First-principles data

When tetragonal Pd12Ti3Mg [P4/mmm, tetragonal] is calculated with r2SCAN, the volume per atom is 14.9 A^3/atom.
When Ni5ZnGa4 [P4/mmm] is calculated with r2SCAN, the volume per atom is 11.8 A^3/atom.